DFT results

| Compound | Space group | Functional | Remark | Result |
|---|---|---|---|---|
| KZrF5 | Immm | DFT-PBEsol | - | bulk modulus 28 GPa |
| Sr3BN3 | P4/mmm, tetragonal | DFT-HSE06 | - | average electron effective mass 0.33 mₑ |
| Zr2Ir3Ga2 | R-3m | PET-OMat-S (machine-learned potential) | doubtful: the cell is unstable against strain in DFT | elastic constant C11 236.4 GPa; elastic constant C12 136.4 GPa; elastic constant C13 114.4 GPa; elastic constant C33 248.5 GPa; elastic constant C44 2.70 GPa |
| BSiPN4 | R3, rhombohedral | DFT-r2SCAN | - | formation enthalpy -1.0 eV atom⁻¹ |